Computed values

compound	functional	remark	result
the reaction CH3OH* → CH2OH* + H* on Si-terminated hexagonal MoSi2(10-11)	rev-vdW-DF2	this method missed its lab check	activation energy from the adsorbed reactant 1.38 eV; E_TS relative to the gas-phase reactant 0.75 eV
elementary step CF3* + * → CF2* + F* on Rh(211)	rev-vdW-DF2	this method missed its lab check	activation energy from the adsorbed reactant 0.21 eV
elementary step CH2CCH* + * → CHCCH* + H* on W(110)	RPBE//rev-vdW-DF2	-	activation energy from the adsorbed reactant 1.05 eV
WOF4* → WOF3* + F* on the Si-terminated tetragonal WSi2(112) surface	optB88-vdW//rev-vdW-DF2	the same calculation in rev-vdW-DF2 missed its lab check; the saddle is mainly another motion than the bond's breaking	activation energy from the adsorbed reactant 0.07 eV; E_TS relative to the gas-phase reactant -0.63 eV
cyclo[CH(O)CHCHCHCH]* → C5H5* + O* on the Mo(110) surface	r²SCAN+rVV10//rev-vdW-DF2	the same calculation in rev-vdW-DF2 missed its lab check	activation energy from the adsorbed reactant 0.23 eV
surface step Ru(CH2C(CH)CH2)(CO)3* → Ru(CO)3* + CH2C(CH)CH2* on the Ru(10-11) surface	RPBE//rev-vdW-DF2	only an estimate, as no saddle converged	activation energy from the adsorbed reactant 0.46 eV
dissociation of Ti(CH3C(CH2)CH3)Cl3* into TiCl3* and CH3C(CH2)CH3* on Al-terminated γ-TiAl(110)	RPBE//rev-vdW-DF2	-	activation energy from the adsorbed reactant 0.31 eV
C2H5(ads) → CH3CH(ads) + H(ads) on Si-terminated IrSi(011) (axes b < a < c)	r²SCAN+rVV10//rev-vdW-DF2	the same calculation in rev-vdW-DF2 missed its lab check	activation energy from the adsorbed reactant 1.02 eV
the reaction SiH3F* → SiH2F* + H* on Si-terminated CoSi2(111)	r²SCAN+rVV10//rev-vdW-DF2	the same calculation in rev-vdW-DF2 missed its lab check	activation energy from the adsorbed reactant 0.29 eV; E_TS relative to the gas-phase reactant 0.03 eV
the reaction AlHF* → AlH* + F* on Al-terminated RuAl(100)	rev-vdW-DF2	this method missed its lab check	activation energy from the adsorbed reactant 0.58 eV
elementary step *OH → *H + *O on the Al/Ni-terminated (110) surface of NiAl	RPBE//rev-vdW-DF2	-	activation energy from the adsorbed reactant 0.94 eV
reaction cyclo[CH(Si)CHCHCHCH]* → (Cp)* + Si* on Ru/Si-terminated CsCl-type RuSi(110)	RPBE//rev-vdW-DF2	-	activation energy from the adsorbed reactant 0.51 eV